DFT results

the aqueous reaction HOCl + Ge(OH)(SiH3)3 → HCl + Ge(OH)(SiH3)2(OSiH3), undissociated molecules at 1 mol/L in pure water, no explicit solvent; ωB97M-V/SMD//B3LYP-D4 (remark: checked against only a few measurements); G(products) − G(reactants) at 25 °C: -355.9 kJ/mol; reaction energy (electronic, no ZPE or thermal corrections): -360.9 kJ/mol